1. Rb2CoMnSe4 (rubidium cobalt manganese selenide) [Fddd]: r2SCAN+rVV10 magnetization M 0.0 Bohr magnetons per atom
2. PtGe (platinum germanide) [P63/mmc]: r²SCAN real dielectric function ε_1(633 nm) -9.9, imaginary permittivity ε″ at 633 nm 16
3. RbTlGa2I4 [P2/m]: r2SCAN+rVV10 density-of-states mass of conduction electrons 0.39 mₑ, CB effective density of states at 300 K 6.1e+18 per cm³, CB1–CB2 separation 0.18 eV, hole effective mass 0.40 mₑ, density of states effective mass of holes 0.47 mₑ, effective density of states at the valence band edge at 300 K 8.2e+18 per cm³
4. AlCs2P3O10 [P21/c]: HSE06 calculated smallest direct gap 6.58 eV, calculated band gap including spin-orbit coupling 6.54 eV
5. Sc2Fe3Al intermetallic [P63/mmc]: r²SCAN interband part of Im ε(ω) at a photon energy of 0.5 eV 62, interband part of Im ε(ω) at a photon energy of 0.75 eV 55, interband part of Im ε(ω) at a photon energy of 1 eV 47, interband part of Im ε(ω) at a photon energy of 1.25 eV 38, interband part of Im ε(ω) at a photon energy of 1.5 eV 32, interband part of Im ε(ω) at a photon energy of 2 eV 21
6. Ta2WGe6 (tantalum tungsten germanide) [C222]: r²SCAN enthalpy of formation -0.1 eV atom⁻¹
7. Li2Ca3Cl8 (lithium calcium chloride) [Cmce]: r2SCAN+rVV10 electric field gradient V_zz at Li 0.058 ×10²¹ V/m², lithium electric field gradient (EFG) asymmetry parameter 0.62, Li quadrupolar coupling constant C_Q (absolute value) 0.056 MHz, highest ν_NQR(Li) 0.030 MHz
8. ZrGeTe3Se [Cmc21]: r2SCAN+rVV10 B_0 27 GPa
9. CsRb2Te2 (cesium rubidium telluride) [Cmcm]: r2SCAN+rVV10 electron occupation of the 5p subshell per cesium atom 6.0, barycentre of the filled part of the Cs 5p band referenced to the Fermi energy -10.28 eV, electron occupation of the 4p subshell per rubidium atom 6.0, barycentre of the filled part of the Rb 4p band referenced to the Fermi energy -12.65 eV, electron occupation of the 5s subshell per tellurium atom 1.9, barycentre of the filled part of the Te 5s band referenced to the Fermi energy -10.69 eV
10. Rh3PdIn4 intermetallic [R-3m]: r²SCAN (remark: elastically unstable) ρ 10.9 g/cm^3
11. IrAgZn6 intermetallic [Pmm2]: r²SCAN total DOS at the Fermi energy calculated with SOC 0.28 per eV per atom
12. LaCe2Pd4Si4 [Immm]: r²SCAN magnetization M 0.0 Bohr magnetons per atom
13. Cs2AcBiS4 (cesium actinium bismuth sulfide) [P2/m]: HSE06 calculated smallest direct gap 2.87 eV, calculated band gap including spin-orbit coupling 2.04 eV, calculated min. direct gap (incl. SOC) 2.36 eV
14. LaCoPdSi2 (lanthanum cobalt palladium silicide) [I-4m2]: r²SCAN Fermi-level density of states 0.40 per eV per atom
15. L10 PtV: r²SCAN normalized volume derivative of the magnetic moment, (V/M)(dM/dV) 4.72, inverse volume compressibility 220 GPa
16. Sr2GdRuO6 [C2/m]: r²SCAN magnetization M 0.0 Bohr magnetons per atom